DFT results

When the N_O-Cl_O complex in m-zirconium dioxide (charge -1, spin 1/2, on the O site with 4 Zr at a mean 2.21 Å and the O site with 3 Zr at a mean 2.09 Å, about C1 symmetry, nucleus: Zr with 7 O at 2.04 to 2.31 Å, 3.27 Å from the atom with the most spin) is calculated with PBEsol on HSE06 geometries (remark: hardly checked against measurements for such a metal; the orbital term is left out, and may be large; the isotropic part lacks core polarization), the anisotropic component (A∥ − A_iso)/2 of the ⁹¹Zr hyperfine tensor is -0.94 MHz.